Within r2SCAN, t-HfO2:Al (P42/nmc) with 6.25% Al on the cation sublattice and 1.56% charge-compensating V_O on the O sublattice (in-plane lattice fixed to the polar phase's (111) plane at -3% biaxial strain, most stable orientation of this phase, one Hf30Al2O63 special quasirandom structure) (remark: the same calculation in r2SCAN+rVV10 missed its lab check; the tetragonal cell is distorted, and is tetragonal only on average) is found to have an energy relative to the antipolar Pbca film of -41.9 meV per formula unit.

t-ZrO2:Al (P42/nmc) with 6.25% Al on the cation sublattice and 1.56% charge-compensating V_O on the O sublattice (in-plane lattice fixed to the polar phase's (111) plane at -3% biaxial strain, most stable orientation of this phase, one Zr30Al2O63 special quasirandom structure) was studied in HSE06 on r2SCAN+rVV10 geometries (remark: the same calculation in r2SCAN+rVV10 missed its lab check), where its energy relative to the antipolar Pbca film equals -49.9 meV per formula unit.